DFT results

Q: What does r²SCAN+rVV10 give for Cl-adsorbed Pt(110) (θ = 4.6 Cl/nm², initially adsorbate-free surface) (0.87 nm² cell) (remark: from a provisional projection; its electronic state is in doubt; r2SCAN+rVV10's magnetism here may be an artefact)?
A: The pre-modification mean ICOHP of the Pt-Pt back bonds that survive, at surface Pt that becomes bonded to 1 added Cl is -1.25 eV and the mean ICOHP per intact Pt–Pt back bond in the modified surface, surface Pt carrying 1 added Cl is -1.15 eV.